## S6Se2Sn3Ta (Pm)
r2SCAN+rVV10 results
formation energy from the elements: -0.67 eV per atom

## ordered In0.4Ga0.6P (C2), neutral interstitial phosphorus (P(i)), 30-atom cell, from the pure elements
DFT (LDA) results
remark: doubtful: it includes the strain energy of another functional's geometry
formation enthalpy: 3.00 eV

## Fe5Ni2PdPt2 (Pmmm), (110) surface plane, 8.5 Å film
PET-OMat-S (machine-learned potential) results
surface energy: 1.80 J/m2

## ordered Rb0.5Na0.5Mg0.25Cd0.75Bi (Fmm2)
DFT (r2SCAN) results
average distance from Cd to its 4 nearest neighbors: 3.043 Å

## Ba2CaFeSe6 (C2/m)
PBEsol+DMFT results
largest persistent d-electron local moment in the paramagnet: 3.882 μ_B
maximum short-time (τ = 0) d-shell moment: 3.957 μ_B

## BiScTe3, neutral scandium-on-bismuth antisite defect (Sc(Bi)) in a sheet, 35-atom cell
HISS results
calculated largest energy gap near the Fermi level: 2.097 eV
calculated occupied-unoccupied gap: 2.097 eV

## CoNi (C2/m), (001) surface, 15.1 Å film
MACE-MPA-0 (machine-learned potential) results
surface energy: 2.35 J/m2

## CuIn3Sr (I4mm), (100) surface plane, 4.5 Å film
DFT-PBEsol results
DOS within ~0.2 eV of E_F: 0.860 states/eV per atom

## Bi2Se2Te, sulfur on the selenium site (S(Se)) (3-fold site) in a sheet, 7.14% S
sX-LDA results
remark: doubtful
electron affinity: 4.80 eV

## F6InTiTl (Cm), (010) surface plane, 6.0 Å film
DFT (r2SCAN) results
surface energy: 0.12 J/m2

## InScZr (P63/mmc)
rev-vdW-DF2 results
remark: doubtful: the cells may differ in a second way, such as a distortion that only some of them made, so their differences needn't come from the stated change
DOS within ~0.2 eV of E_F: 1.424 states/eV per atom

## NiAg5Cu6Sn4 (Pm)
DFT (r2SCAN) results
DOS within ~0.4 eV of E_F: 0.296 states/eV per atom

## Hg3SSe3Te2Zn3 (Cm)
hybrid DFT (HSE06) results
average distance from Se to its 4 nearest neighbors: 2.620 Å
average distance from S to its 4 nearest neighbors: 2.492 Å

## AgCs2S4V (Fddd), (010) surface plane, 13.9 Å film
hybrid DFT (HSE06) results
surface energy: 0.19 J/m2

## Hf5N5Zr (C2/m), neutral hafnium vacancy (V(Hf)) (site 3 of 3), 33-atom cell
optPBE-vdW results
DOS within ~0.4 eV of E_F: 0.358 states/eV per atom

## HfV2P (Cmcm), neutral P vacancy, 24-atom cell
DFT-PBEsol results
DOS within ~0.4 eV of E_F: 0.770 states/eV per atom

## K6AsBi (P-6m2)
hybrid DFT (HSE06) results
volume per atom: 41.6 Å³/atom

## Co2NiCu3 (P3m1)
EAM (force field) results
remark: without LO-TO splitting
highest-frequency Γ mode without LO–TO splitting: 293 cm-1

## FeNbRu2 (P4/mmm), (110) surface plane, 8.8 Å film
hybrid DFT (HSE06) results
DOS within ~0.2 eV of E_F: 0.469 states/eV per atom
spin polarization around the Fermi energy: -5.96 %
highest spin magnetic moment among all atomic sites: 3.620 μ_B

## CaMgGe (P4/nmm), neutral Ge interstitial, 48-atom cell, from the pure elements
DFT (r2SCAN) results
formation enthalpy: 1.66 eV

## BaO4Sn3 (P-62c)
MACE-MPA-0 (machine-learned potential) results
incompressibility: 40 GPa

## AuBr6K (P-1), barium on the potassium site (Ba(K)), 1 in 4
MS-B86bl results
calculated largest energy gap near the Fermi level: 1.534 eV
calculated occupied-unoccupied gap: 0.000 eV

## ordered Hf0.75Ti0.25C (Cmce)
DFT-PBEsol results
DOS within ~0.4 eV of E_F: 0.249 states/eV per atom
ΔE_mix vs. P63/mmc TiC and P63/mmc HfC: 32.78 meV/atom

## Al2As5BIn2 (R3m)
MACE-MPA-0 (machine-learned potential) results
Voigt–Reuss–Hill shear modulus: 24.41 GPa
E_VRH: 65.07 GPa
elastic stiffness constant C11: 102.4 GPa
elastic stiffness constant C12: 51.38 GPa
elastic stiffness constant C13: 38.60 GPa
elastic stiffness constant C33: 122.5 GPa

## Cd2S2TeZn (Imm2), (100) surface plane, 4.1 Å film
hybrid DFT (HSE06) results
IP: 6.00 eV

## In10N2AsP3Sb4 (Pm)
DFT-PBEsol results
DOS within ~0.4 eV of E_F: 0.127 states/eV per atom

## CuGaY4Zn2 (R-3m)
r2SCAN+SOC results
DOS within ~0.2 eV of E_F: 0.773 states/eV per atom

## LaLuO2Te (I4mm)
DFT (LDA) results
volume per atom: 19.1 Å³/atom

## Fe3La2 (P-3m1), (10-10) surface plane, 10.5 Å film
DFT (LDA) results
DOS within ~0.2 eV of E_F: 1.159 states/eV per atom
spin polarization around the Fermi energy: 6.52 %
highest spin magnetic moment among all atomic sites: 1.683 μ_B

## KLiO (Cmce), (010) surface plane, 9.5 Å film
hybrid DFT (HSE06) results
IP: 4.64 eV

## AgAl5Ti4 (P4/mmm), (110) surface plane, 4.0 Å film
hybrid DFT (HSE06) results
calculated bandgap: 0.00 eV

## Ag2InGaSe2Te2 (C2), (100) surface, 6.2 Å film
DFT (r2SCAN) results
remark: doubtful: the cells may differ in a second way, such as a distortion that only some of them made, so their differences needn't come from the stated change
electron affinity: 4.50 eV